Rb2Mg2AsSb in P4mm; B1WC; theoretical minimum direct band gap 1.773 eV
MoAl in P63/mmc; DFT (PBEsol); lowest Γ-point phonon frequency excluding acoustic modes (imaginary reported as negative) 99.89 cm-1